DFT results

SevenNet-l3i5 (machine-learned potential) predicts that CdInNO (space group Pmc2$_{1}$, #26) has a ΔH$_{f}$ of -0.46 eV per atom. r²SCAN predicts that SrCa$_{2}$Cd$_{3}$O$_{6}$ (space group C2/m, #12) has a ΔH$_{f}$ of -2.20 eV per atom. As measured, AgGaSe2 (I-42d) has a formation enthalpy of -239.4 kJ/mol (298 K, EMF). PBEsol+D3 gives AgGaSe$_{2}$ (space group P4$_{2}$/m, #84) a ΔH$_{f}$ of -0.28 eV per atom. r²SCAN gives In2Ga5P6Sb (space group R3m) a ΔH$_{f}$ of -0.39 eV per atom. PBEsol gives SrMg2InAl (space group I4mm) a ΔH$_{f}$ of -0.22 eV per atom. MACE-MPA-0 (machine-learned potential) gives AuInSTe (space group Cc, #9) a ΔH$_{f}$ of -0.30 eV per atom. r²SCAN gives BaPO$_{3}$ (space group R3m, #160) a ΔH$_{f}$ of -2.45 eV per atom. rMS-RPBEl predicts that Zr$_{6}$C$_{2}$N (space group P-31m, #162) has a ΔH$_{f}$ of -0.83 eV per atom. PBEsol gives PbHg$_{2}$MgTe$_{4}$ (space group I-4, #82) a ΔH$_{f}$ of -0.27 eV per atom. SCAN gives SrPdNi (space group Imma, #74) (remark: doubtful: it includes the strain energy of another functional's geometry) a ΔH$_{f}$ of -0.30 eV per atom. LDA predicts that MgCd$_{2}$Zn$_{3}$Se$_{6}$ (space group Pmm2, #25) (remark: doubtful: it includes the strain energy of another functional's geometry) has a ΔH$_{f}$ of -0.66 eV per atom. OFR2 gives Ti$_{3}$Ru$_{3}$GeSi$_{2}$ (space group P-62m, #189) a ΔH$_{f}$ of -0.73 eV per atom. HSE06 predicts that CuAlCl$_{4}$ (space group I-4, #82) has a ΔH$_{f}$ of -1.36 eV per atom. r2SCAN+rVV10 gives NbW$_{3}$Se$_{7}$Te (space group P3m1, #156) (remark: doubtful: it includes the strain energy of another functional's geometry) a ΔH$_{f}$ of -0.61 eV per atom. PET-OMat-S (machine-learned potential) gives Ti$_{2}$AgZn (space group I4/mmm, #139) a ΔH$_{f}$ of -0.05 eV per atom. HSE06 gives MgCd$_{2}$ZnSe$_{4}$ (space group P-42m, #111) (remark: doubtful: it includes the strain energy of another functional's geometry) a ΔH$_{f}$ of -0.94 eV per atom.